Computed values

Q: What does r²SCAN give for chalcopyrite BeSnAs2 in I-42d?
A: The r2SCAN electronic dielectric constant is 11.47.

When CdSiAs2 (I-42d) is measured, the electronic permittivity is 11.6 (in the basal plane).
Q: What does r²SCAN give for chalcopyrite CdSiAs2 in I-42d?
A: The r2SCAN electronic dielectric constant is 11.28.

Task: estimate the r²SCAN result for Ga$_{6}$Ca$_{5}$O$_{14}$ in Cmc2$_{1}$.
Answer: r2SCAN electronic dielectric constant 3.23

In experiments on AgGaSe2 (I-42d), the electronic permittivity is 6.8 (chalcopyrite).
Q: What does r²SCAN give for chalcopyrite silver gallium diselenide?
A: The r2SCAN electronic dielectric constant is 7.75.

Q: What does r²SCAN give for Cd2GeSiP4 in I-4?
A: The r2SCAN electronic dielectric constant is 10.15.